First-principles data

amorphous ternary oxide containing indium and gallium in a mole ratio of 2 to 1, In atom (bonded to 6 O; 3.13 Å from the defect) at an O vacancy (charge 0; the missing O was bonded to 2 In and 1 Ga; nearest metals Ga at 1.6 Å, In at 2.0 Å, In at 2.6 Å, In at 3.1 Å and In at 3.4 Å)
functional: DFT (r2SCAN)
remark: such values missed their lab check, which had only other elements; a learned potential made the glass
¹¹⁵In nuclear quadrupole coupling constant (C_Q): 258 MHz
asymmetry parameter η of the electric field gradient tensor: 0.52

a-In–Ga–Zn–O with cation ratio In:Ga:Zn = 3:2:1, In atom (bonded to 4 O; to 5 O without the defect; 2.20 Å from the defect) at an O vacancy (charge +2; the missing O was bonded to 1 In, 1 Ga and 2 Zn; nearest metals In at 2.2 Å, Zn at 2.3 Å, Ga at 2.5 Å, Zn at 2.6 Å and In at 3.6 Å)
functional: LAK on r2SCAN geometries
remark: such values missed their lab check, which had only other elements; a learned potential made the glass; includes a lasting rearrangement of the glass; the sign means little, as η is near 1
¹¹⁵In nuclear quadrupole coupling constant (C_Q): 180 MHz

amorphous ternary oxide containing indium and zinc in a mole ratio of 1 to 2, In atom (bonded to 5 O; 2.65 Å from the defect) at an O vacancy holding two H (charge +2; as one H on metal and a hydroxyl; the missing O was bonded to 2 In and 2 Zn; nearest metals In at 2.1 Å, Zn at 2.1 Å, Zn at 2.4 Å, In at 2.8 Å and Zn at 3.0 Å)
functional: LAK on r2SCAN geometries
remark: such values missed their lab check, which had only other elements; a learned potential made the glass
¹¹⁵In nuclear quadrupole coupling constant (C_Q): -283 MHz

amorphous ternary oxide containing indium and gallium in a mole ratio of 1 to 1, In atom (with a share of the trapped electrons; neighbours O at 2.08, 2.23, 2.29 and 2.34 Å; nearest metal In at 2.87 Å; 2.04 Å from the defect) at an O vacancy holding one H (charge -1; as H on metal; the missing O was bonded to 4 In; nearest metals In at 2.0 Å, In at 2.1 Å, In at 2.3 Å, In at 2.4 Å and In at 3.8 Å)
functional: DFT (r2SCAN)
remark: such values missed their lab check, which had only other elements; a learned potential made the glass; it may ionize in a larger cell; metals trap two of the electrons, and in HSE06 such forms are almost never as stable as charge +1
¹¹⁵In nuclear quadrupole coupling constant (C_Q): -376 MHz
asymmetry parameter η of the electric field gradient tensor: 0.78

amorphous In-Ga oxide (In:Ga = 3:1), In atom (bonded to 5 O; 3.11 Å from the defect) at interstitial H (charge +1; as a hydroxyl; nearest metals In at 2.6 Å, Ga at 2.6 Å, Ga at 2.7 Å, In at 2.9 Å and In at 2.9 Å)
functional: LAK on r2SCAN geometries
remark: such values missed their lab check, which had only other elements; a learned potential made the glass
¹¹⁵In nuclear quadrupole coupling constant (C_Q): -93 MHz

amorphous In-Ga-Zn oxide (In:Ga:Zn = 1:2:1), In atom (bonded to 6 O at 2.03 to 2.46 Å), defect-free, quenched sample 7
functional: HSE06 on r2SCAN geometries
remark: such values missed their lab check, which had only other elements; a learned potential made the glass
¹¹⁵In nuclear quadrupole coupling constant (C_Q): -259 MHz

amorphous ternary oxide containing indium and zinc in a mole ratio of 2 to 1, In atom (bonded to 4 O; 3.48 Å from the defect) at an O vacancy holding two H (charge +2; as one H on metal and a hydroxyl; the missing O was bonded to 4 In; nearest metals In at 1.9 Å, In at 2.4 Å, In at 2.5 Å, In at 2.9 Å and Zn at 3.5 Å)
functional: LAK on r2SCAN geometries
remark: such values missed their lab check, which had only other elements; a learned potential made the glass
¹¹⁵In nuclear quadrupole coupling constant (C_Q): 360 MHz

a-In–Ga–Zn–O with cation ratio In:Ga:Zn = 1:3:6, In atom (bonded to 5 O; 3.78 Å from the defect) at interstitial H (charge -1; as H on metal; nearest metals Ga at 1.6 Å, Ga at 2.0 Å, Ga at 2.9 Å, In at 3.0 Å and Zn at 3.3 Å)
functional: LAK on r2SCAN geometries
remark: such values missed their lab check, which had only other elements; a learned potential made the glass; usually not the lowest form at this charge
¹¹⁵In nuclear quadrupole coupling constant (C_Q): -148 MHz

amorphous In-Zn oxide (In:Zn = 1:5), In atom (bonded to 5 O; 3.31 Å from the defect) at an O vacancy (charge +2; the missing O was bonded to 1 In and 3 Zn; nearest metals Zn at 2.0 Å, Zn at 2.2 Å, Zn at 2.5 Å, In at 2.6 Å and In at 3.3 Å)
functional: LAK on r2SCAN geometries
remark: such values missed their lab check, which had only other elements; a learned potential made the glass
¹¹⁵In nuclear quadrupole coupling constant (C_Q): -150 MHz

a-In–Ga–Zn–O with cation ratio In:Ga:Zn = 10:1:1, In atom (bonded to 5 O at 2.02 to 2.15 Å), defect-free, quenched sample 7
functional: HSE06 on r2SCAN geometries
remark: such values missed their lab check, which had only other elements; a learned potential made the glass
¹¹⁵In nuclear quadrupole coupling constant (C_Q): 284 MHz

amorphous In-Zn oxide (In:Zn = 5:1), In atom (bonded to 5 O at 2.03 to 2.29 Å), defect-free, quenched sample 3
functional: HSE06 on r2SCAN geometries
remark: such values missed their lab check, which had only other elements; a learned potential made the glass
¹¹⁵In nuclear quadrupole coupling constant (C_Q): -432 MHz

amorphous In2O3, In atom (bonded to 6 O; 2.99 Å from the defect) at interstitial H (charge +1; as a hydroxyl; nearest metals In at 2.5 Å, In at 2.6 Å, In at 2.7 Å, In at 2.8 Å and In at 3.0 Å)
functional: LAK on r2SCAN geometries
remark: such values missed their lab check, which had only other elements; a learned potential made the glass
¹¹⁵In nuclear quadrupole coupling constant (C_Q): -233 MHz